compound & space group & case & theory & mean atomic volume [Å3/atom] \\
\hline
monoclinic IrAuS$_{4}$ & P2/m, #10 & biaxial ε$_{∥}$ = +2.25%, (001) plane & HSE06 & 19.6 \\